Task: estimate the PBEsol result for TaNbCuNi in P4mm, tetragonal.
Answer: lowest q = 0 optical phonon frequency ν_opt (minus sign if imaginary) 125.6 cm-1

Q: What does r2SCAN give for YSc2AlN4 in R3m, rhombohedral?
A: The lowest q = 0 optical phonon frequency ν_opt (minus sign if imaginary) is 122.4 cm-1, the average lattice thermal conductivity at 300 K is 7.233 W/mK, the lattice thermal conductivity perpendicular to the c axis at 300 K is 7.309 W/mK, the c-axis lattice thermal conductivity at 300 K is 7.082 W/mK and the mean phonon thermal conductivity κph at 300 K, excluding phonon-isotope scattering is 7.234 W/mK.